With r2SCAN on HSE06 geometries, we obtain for Pd on Si's site in 4H-SiC in P63mc (4H polytype, charge -1, spin 3/2, on the hexagonal site of Si, about C3v symmetry, nucleus: Pd with 4 C at 2.08 to 2.09 Å, part of the defect and with the most spin) a net spin on the atom (in its Voronoi cell) of 0.966 electrons. Calculations on SiH3 adsorbed on Si-terminated MnP-type RhSi(011) (axes b < a < c) precovered with 8.8 Cl per nm² (1.58 nm² cell) with rev-vdW-DF2 (remark: this method missed its lab check on clean surfaces) yield a formation energy (against SiH4(g) and H2(g)) of -0.89 eV. Calculations on V_In near the In₀.₅Ga₀.₅As/InP(001) interface, with the In₀.₅Ga₀.₅As pseudomorphic (5.1 Å from interface 1 on the In₀.₅Ga₀.₅As side, site with 4 As neighbors) with HSE06 hybrid DFT (remark: one site in one model; shallow levels aren't counted; the defect moves or rebonds away from this site) yield a stable charge with the Fermi level at the VBM of In0.5Ga0.5As of 3 e and a stable charge with the Fermi level at the CBM of In0.5Ga0.5As of -2 e. With DD-PBE0 on HSE06 geometries, we obtain for the complex formed by substitutional Y on the Hf site and substitutional Ta on the Hf site in monoclinic HfO₂ in #14 (charge -1, spin 1/2, about C1 symmetry, nucleus: Hf with 7 O at 2.06 to 2.25 Å, 3.43 Å from the atom with the most spin) (remark: hardly checked against measurements for such a metal; the isotropic part lacks core polarization) an isotropic ¹⁷⁷Hf hyperfine coupling a of 11.2 MHz and an axial ¹⁷⁷Hf hyperfine coupling b (A∥ = a + 2b) of 0.31 MHz. With transition-state theory on HSE06-D3(BJ)//r2SCAN+rVV10, we obtain for the etch step (*N)2(*NH)Si(OH) + HF(g) + NH3(g) → (*N)2(*NH)SiF + H2O(g) + NH3(g) (HF replacing OH, with NH3 as the proton's relay) on β-Si3N4(0001) with 6.0 OH and 6.0 NH per nm² (1.50 nm² cell) (remark: r2SCAN+rVV10 missed its lab check on barriers; a higher saddle may lie on the way; a lower path may exist; a proton is already shared or passed in the adsorbed state; the saddle covers only a later part of the step; the surface is metastable, as it has a lower form) a log10 of the rate constant of crossing the barrier in s⁻¹ (from the adsorbed state, 25 °C) of -13.3, a log10 of the rate constant of crossing the barrier in s⁻¹ (from the adsorbed state, 250 °C) of -2.1 and a log10 of the rate constant of crossing the barrier in s⁻¹ (from the adsorbed state, 600 °C) of 3.9. Calculations on the gas-phase dissociative ionization e⁻ + W(vtms)(CO)4 → W(CO)4 + SiMe3(vinyl)⁺ + 2 e⁻ (vtms: vinyltrimethylsilane) with r2SCAN-D4//ωB97X-D3(BJ) (remark: not checked against measurements) yield a thermochemical threshold energy at 0 K of 10.82 eV. With HSE06 hybrid DFT, we obtain for interstitial O near the a-Al₂O₃/a-SiO₂ interface (4.7 Å inside amorphous Al₂O₃ from interface 1, 2×Al + 1×O bonding in charge state +1, 3×Al in charge state -2, Fermi level at VBM(a-Al₂O₃), μ referenced to gas-phase O₂) (remark: one site in one model; includes a wider rearrangement of the stack; not converged with the cell's size; not checked against measurements) a formation energy (charge -1) of 2.86 eV. With RPBE, we obtain for Ru diffusion along the Σ5 (210)[001] symmetric tilt grain boundary in fcc Ir (remark: the same calculation in r2SCAN missed its lab check; not relaxed in its magnetic state) a segregation energy from its most stable site in bulk Ir (negative if bound) of -0.02 eV. Calculations on Ni/Ag(100) (single adatom) with transition-state theory on r2SCAN+rVV10 (remark: this method missed its lab check on barriers; the prefactor is assumed, and may be tenfold off) yield a rate per path of exchange with a surface atom (25 °C) of 30000 s⁻¹, a rate per path of exchange with a surface atom (100 °C) of 1.3e+06 s⁻¹, a rate per path of exchange with a surface atom (250 °C) of 9.6e+07 s⁻¹ and a rate per path of exchange with a surface atom (400 °C) of 1e+09 s⁻¹. With LAK on r2SCAN geometries, we obtain for an O atom (bonded to 1 In and 2 Zn; 2.97 Å from the defect) at interstitial H (charge -1; as H on metal; nearest metals In at 1.8 Å, In at 1.9 Å, Zn at 2.9 Å, In at 3.0 Å and In at 3.2 Å) in a-In-Zn-O (cation ratio In:Zn = 2:1) (remark: such values missed their lab check; a learned potential made the glass; usually not the lowest form at this charge) a quadrupole coupling C_Q of ¹⁷O of 4.46 MHz. Calculations on iPrOH adsorbed on hydroxylated bixbyite In2O3(111), with 3.4 bridging OH per nm² (coverage 0.56 per nm², intact) with RPBE-D3//r2SCAN+rVV10 (remark: not checked against measurements) yield an adsorption energy (negative if bound) of -1.00 eV. With HSE06 hybrid DFT, we obtain for B at an interstitial site in stibnite Sb₂S₃ (using elemental reference phases for the atomic chemical potentials) (remark: a lower state may be missing; not checked against measurements) a formation energy with Fermi level in mid gap of 0.33 eV, a most stable charge with Fermi level in mid gap of 1 e, a formation energy with Fermi level at valence band top (charge +3) of -2.25 eV, a formation energy with Fermi level at valence band top (charge +1) of -0.58 eV and a formation energy with Fermi level at valence band top (charge -1) of 2.43 eV. Calculations on the recoil ejection of H from the surface of HCl-modified H:Si₀.₅Ge₀.₅(100)-(2×1) (4.9 added HCl/nm², originally one H per dimer atom) (H atom 1.98 Å below the topmost atom, with 1 H-Ge bond to the surface, 3.443 eV recoil along the outward surface normal, 1.22 nm² cell, 0 K, single trajectory) with r2SCAN molecular dynamics yield a kinetic energy of the H along the normal (at 41.34 fs) of 0.17 eV. Calculations on the reaction Al(C2H5)(dmap)* → Al(dmap)* + C2H5* on Al-terminated NiAl(100) (dmap: 1-dimethylamino-2-propoxide) with optB88-vdW//rev-vdW-DF2 (remark: this method puts whole depositions too far uphill) yield a reaction energy (each species adsorbed separately) of -0.25 eV. Calculations on α-quartz SiO2(10-10) with 7.6 vicinal silanols per nm², after adsorbing 3.1 HCl per nm² (A = 1.31 nm² per surface cell) with HSE06//r2SCAN+rVV10 yield a highest occupied level of the slab's upper half (relative to vacuum) of -9.10 eV and a lowest unoccupied level of the slab's upper half (relative to vacuum) of -1.49 eV. With PBE0-D3(BJ)//ωB97X-D3(BJ), we obtain for the gas-phase dissociative ionization e⁻ + LaPhCl2 → LaPhCl + Cl⁺ + 2 e⁻ (remark: not checked against measurements) a thermochemical threshold energy at 0 K of 18.25 eV.